- IrAl3 in #194, Na3As-type structure, in shear on (0001) along [-12-10], other stresses relaxed: r2SCAN meta-GGA length of the most stretched Ir–Al bond at 17.5% shear strain 3.055 angstrom
- amorphous In-Ga-Zn oxide (In:Ga:Zn = 1:4:1), Ga atom (bonded to 4 O; 3.25 Å from the defect) at an O vacancy holding one H (charge +1; as H on metal; the missing O was bonded to 1 In and 3 Ga; nearest metals Ga at 1.9 Å, Ga at 2.1 Å, Ga at 2.5 Å, In at 2.5 Å and Ga at 3.2 Å): LAK on r2SCAN geometries (remark: such values missed their lab check; a learned potential made the glass) gallium-71 quadrupolar coupling C_Q 26.1 MHz
- the reaction 2 Ti(N(CH3)2)2Cl2(g) + 2 SiH4(g) → TiSi2(s) + TiCl4(g) + 4 CH3NCH2(g) + 6 H2(g): ωB97M-V with measured sublimation enthalpies and rev-vdW-DF2's formation energy of the solid (remark: this method missed its lab check) ΔH(298 K) of reaction 4.36 eV
- gaseous Sc(OAc)3, name: tris(acetato)scandium: B2GP-PLYP-D3(BJ)//ωB97X-D3(BJ) (remark: not checked against measurements; the ion is at best metastable) EA_ad -0.26 eV, VDE of the anion 1.43 eV
- otherwise H-terminated diamond (111) surface, reaction H2O(g) → OH* + H* (dissociative adsorption) at two neighbouring top atoms (bare C and bare C), 0.88 nm² cell: RPBE//r2SCAN+rVV10 (remark: r2SCAN+rVV10 missed its lab check on barriers; a spin crossing wasn't calculated) activation energy of the reverse reaction 3.01 eV
- bare tetragonal SrTiO3(001), TiO2-ended, ordered monolayer of the amine C8H19N (R-NH2 → RNH2*, R = octyl), 4.95 molecules per nm², 3 per cell: BEEF-vdW on rev-vdW-DF2 geometries (remark: not checked against measurements) average reaction energy per adsorbate (uncoated surface and gas as reference, negative = favourable) -1.24 eV
- epitaxial Al0.25Ga0.75N constrained to the in-plane lattice of its GaN(0001) substrate, N atom (bonded to 4 Ga at 1.92 to 1.97 Å; 3.2 Å from the defect's centre; 4.2 Å into the GaN from the interface at the Ga face (0001) of GaN) at an N vacancy (charge -1; 4.2 Å into the GaN from the interface at the Ga face (0001) of GaN) in a stack: r2SCAN ΔSCF on HSE06 geometries (remark: atoms' shifts narrowly missed their lab check; one small model of the interface; the alloy is an ordered stand-in) N 1s BE shift (reference: mean line position inside defect-free GaN) -0.58 eV
- otherwise H-terminated Ge(001)-(2×1), reaction Si2H5* + H* → SiH2* + SiH4(g) (elimination from an adsorbed fragment; the group's SiH3 leaves with the other site's H, and its Si atom bonds to that site) at the two atoms of one dimer (Ge-Si2H5 and Ge-H), 2.56 nm² cell: rev-vdW-DF2//r2SCAN+rVV10 (remark: not checked against measurements) energy change of reaction, final state = separated products 1.10 eV, reaction energy with products still adsorbed 0.88 eV, energy cost of desorbing the gaseous product from the surface 0.22 eV
- the reaction SiClOCH3* → SiOCH3* + Cl* on Si-terminated HfSi(210) (axes b < c < a): rev-vdW-DF2 (remark: this method missed its lab check) Ea from the adsorbed reactant 0.06 eV
- Sn(NMe2)4 adsorbed on fluorinated bixbyite Y2O3(111), with 3.1 bridging F per nm², coverage 0.52 per nm², intact: RPBE-D3//r2SCAN+rVV10 (remark: not checked against measurements) adsorption energy E_ads (negative = exothermic) -1.85 eV
- pristine AlN(10-10), C atom (in C5H2F5O2; bonded to O and 2 C, and to N of the surface) of reacted hexafluoroacetylacetone (enol) (split into C5H2F5O2 (on Al and N) and F (on Al)), coverage 1.08 per nm²: PBEsol ΔSCF on r2SCAN+rVV10 geometries (remark: its lab check passed, but had no case like this; other products may be lower) C 1s core-level binding energy (CLBE, from the surface's pre-adsorption vacuum level, aligned to one measured peak) 293.03 eV
- reaction Ir(MeCp)* + H* → Ir* + MeCpH* on Ir(100), MeCpH: 1-methylcyclopentadiene: harmonic transition-state theory on rev-vdW-DF2 (remark: this method missed its lab check on barriers; only an estimate, as no saddle converged) common logarithm of the rate constant of the forward reaction in s⁻¹ per site, at 200 °C and unit coverages -8.9, common logarithm of the rate constant of the forward reaction in s⁻¹ per site, at 300 °C and unit coverages -5.2, common logarithm of the rate constant of the forward reaction in s⁻¹ per site, at 400 °C and unit coverages -2.7, log10 of the reverse rate constant in s⁻¹ at 300 °C, per site at unit coverages 2.6
- pristine β-Si3N4(0001), C atom (in C5MoO5; bonded to O and Mo; one of 3 alike) of reacted Mo(CO)6 (split into C5MoO5 (on N and Si) and CO (on N and Si)), coverage 0.67 per nm²: PBEsol ΔSCF on r2SCAN+rVV10 geometries (remark: its lab check passed, but had no case like this; the surface is metastable, as it has a lower form; other products may be lower) C 1s core-level binding energy (CLBE, from the surface's pre-adsorption vacuum level, aligned to one measured peak) 292.02 eV
- ZrSiO4 in #141, hydrogen in an interstitial position, net spin 0 μB at charge +1 and 1 μB at charge 0: r2SCAN meta-GGA (remark: one charge is never the lowest (negative U); from an extrapolated curve; such barriers missed their lab check, and real ones can be far lower) classical electron capture barrier at charge +1 from the configuration coordinate diagram 0.05 eV, Marcus activation energy for electron capture by the defect in charge state +1 0.06 eV
- MoCp(CO)2(NO) adsorbed on Mo(321) precovered with 10.8 NH per nm², 1.67 nm² cell: rev-vdW-DF2 (remark: this method missed its lab check on clean surfaces; the surface itself rearranges; an adsorbed state may be short-lived; it may split as it lands; it binds differently on the clean surface) shift in adsorption energy vs. the clean surface (positive if weaker) 4.65 eV
- second intermediate in the aqueous oxidation of the Si-Si bond of Si(OH)3-SiH(SiH3)2 (a cluster model of silicon) by peracetic acid, 3 further explicit waters, etchant at 1 mol/L, multistep oxidation; at this point: adduct: B3LYP-D4/C-PCM d(Si–Si) for the bond to the leaving group 2.360 angstrom
- reaction Co(tmeda)Cl2* → CoCl2* + tmeda* on Si-terminated CoSi2(111) precovered with 2.7 N(CH3)2 per nm², 1.49 nm² cell, tmeda: tetramethylethylenediamine: harmonic transition-state theory on RPBE//rev-vdW-DF2 (remark: DFT didn't follow the whole path; may be too fast, as any rise to the separated fragments isn't counted; further bonds break past the saddle) log10(reaction probability per collision from the gas) at 300 °C, site blocking by the layer ignored -15.9
- thermal ALD of ZrAl3 on Al-terminated D023-ZrAl3(110) from ZrBr4, then Al(CH3CH(CH2)CH3)3, doses: 10 Pa for 2 s then 100 Pa for 10 s, with 5 s purges: a mean-field microkinetic model on optB88-vdW//rev-vdW-DF2 (worse than guessing on published processes) (remark: this model missed its lab check; the cycles deposit an excess of the co-reactant's metal, off the film's composition; the co-reactant alone keeps depositing its own metal) net Al atom uptake per ALD cycle at 200 °C 14000 atoms/nm², net Zr atom uptake per ALD cycle at 200 °C 4.0 atoms/nm²
- LaF3 (0001), ligand transfer F* + Zn(C2H5)2 → C2H5* + ZnF(C2H5), which hands C2H5 to a top La atom (originally bonded to 9 F), 1.33 nm² cell: r2SCAN+rVV10 Bader charge of the reacting La atom in the activated complex 2.28 e, Bader charge of the reacting F atom in the activated complex -0.78 e, Bader charge of the reacting Zn atom in the activated complex 0.99 e, Bader charge of the reacting C atom in the activated complex -0.34 e
- m-ZrO2, scandium-on-zirconium substitution complexed with hydrogen in an interstitial position, charge +1, spin 1/2, about C1 symmetry, nucleus: O with 3 Zr at 2.06 to 2.17 Å, 2.8 Å from the atom with the most spin: HSE06 hybrid DFT (remark: a lower, rearranged state exists) PAW-sphere p spin population of the atom 0.023 electrons
- gas-phase ion-pair formation e⁻ + TiF2(NMe2)2 → TiF2(NMe2)⁻ + NMe2⁺ (rearranged) + e⁻: r2SCAN-D4//ωB97X-D3(BJ) (remark: not checked against measurements; a ground state's spin is unsure) 0 K thermochemical threshold energy 8.82 eV
- amorphous Al2O3 on β-Ga2O3(-201), Ga atom (bonded to 1 H at 1.75 Å and 3 O at 1.79 to 1.83 Å; bonded to the added H; 0.5 Å into the β-Ga2O3 from the interface) at an O vacancy with added 2 H (charge +2; 2.4 Å into the β-Ga2O3 from the interface) in a stack: PBEsol ΔSCF on HSE06 geometries (remark: atoms' shifts narrowly missed their lab check; one small model of the interface; the glass has partly ordered) EB(Ga 2p, with defect) − EB(Ga 2p, same atom without defect) 0.86 eV, initial-state part of the defect-induced Ga 2p BE shift (same atom, with vs. without the defect) 1.18 eV, final-state contribution to the Ga 2p core-level shift relative to the same atom without the defect -0.32 eV
- W(110) with 3.5 F per nm² on its terrace, etch step *WF4 + *F → WF5(g) (the W is an adatom, and takes F from the terrace), 1.13 nm² cell: RPBE//r2SCAN+rVV10 (remark: not checked against measurements; the reference surface isn't in its lowest form; the surface rearranged as it relaxed) energy barrier referenced to an intermediate 0.93 eV, backward barrier from the adsorbed product state 0.21 eV
- single H at an O vacancy in amorphous In-Ga-Sn-Zn-O with atomic ratio In:Ga:Sn:Zn = 2:1:1:2: DD-PBE0 (remark: a learned potential made the glass; not checked against measurements) site-to-site standard deviation of the lowest H hopping barrier, metal-to-metal hops, q = +1 0.60 eV